Computed values

Calculations on TiTaSi<sub>4</sub> [Amm2, no. 38] (at the lattice parameters of ZrTiSi<sub>4</sub>) with GGA-PBEsol yield a bulk resistivity at room temperature of 40 uOhm cm.

With r2SCAN+rVV10, we obtain for TaMn2S6 [C2/m] an electronic density of states near the Fermi level (within about 0.4 eV) of 0.428 states/eV per atom, a spin polarisation near the Fermi level of -23.85 % and a max. atomic spin moment m<sub>s</sub> of 2.825 μ_B.